Calculated properties

* VAu4 (space group C2/m): WC calculated energy band gap 0.0 eV
* Al3AuO6 (space group P-1), at 4 GPa: hybrid DFT (HSE06) distance from Au to its farthest first-shell neighbor 1.971 angstrom, volume change -1.975 %
* TeBiCl (space group No. 156): r²SCAN+D3(BJ) c33 24.49 GPa, c44 10.02 GPa, Voigt-Reuss-Hill Poisson ratio ν_VRH 0.262
* In-Ta-Bi compound InTa3Bi5 (space group No. 191): DFT (PBEsol) average volume per atom 28 Å^3/atom
* La-Ni-Rh-Sn compound LaNiRhSn2 (space group No. 129), -4.5% biaxial strain parallel to (001): DFT (r2SCAN) (remark: doubtful) electronic DOS in a window of about ±0.2 eV centered on the Fermi energy 0.496 states/eV per atom
* gadolinium yttrium arsenide GdYAs2 (space group No. 166): DFT (PBEsol) electronic DOS in a window of about ±0.2 eV centered on the Fermi energy 0.118 states/eV per atom, spin polarization near EF 12.95 %, largest on-site spin moment 6.790 μ_B
* Al3B4N6As (space group No. 160), -0.8% biaxial strain parallel to (0001): DFT (r2SCAN) (remark: doubtful: a label or description may not fit the structure that was computed) distance from As to its farthest first-shell neighbor 1.936 angstrom
* europium strontium titanium oxide EuSrTi2O6 (space group No. 121): OFR2 total magnetic moment per atom 0.7 μB/atom
* Fe-Ni compound Fe3Ni (space group No. 71), 8 GPa: BLYP total magnetic moment per atom 2.0 μB/atom
* molybdenum ditelluride (MoTe2), two-dimensional crystal, +0.8% in-plane biaxial strain: PET-OMAD-S (machine-learned potential) strain energy per atom 1.415 meV/atom, mean in-plane stress (σxx + σyy)/2 (negative in compression) 0.772 N/m
* orthorhombic MnAl6, uniaxially strained by -2.25% along [001]: r²SCAN+rVV10 electronic DOS in a window of about ±0.4 eV centered on the Fermi energy 0.317 states/eV per atom, strain energy per atom 3.523 meV/atom, tension-positive uniaxial stress -3.526 GPa
* Ca6HfS8 (space group Fm-3m): hybrid DFT (HSE06) calculated direct gap Eg,dir 3.312 eV, direction-averaged hole mass mh (harmonic mean) 0.652 m_0